First-principles data

Within r2SCAN+U, BaNdFe2O5 (P4/mmm) is found to have a hole effective mass in the ab plane of 2.9 mₑ and a hole effective mass along the c axis of 0.98 mₑ.